| Formula | Space group | System | Method | Result |
|---|---|---|---|---|
| MgZnSSe | R3m | +2% biaxial strain in the (10-10) plane | PBEsol | strain energy per atom 5.085 meV atom⁻¹; average in-plane stress (tensile positive) 1.867 GPa |
| trigonal PtCuNi | P3m1, #156 | - | AM05 | N(E) within ~0.2 eV of EF 1.271 states/eV per atom; spin polarisation in the vicinity of the Fermi level -44.45 %; largest single-site spin moment (m_max) 0.662 μB |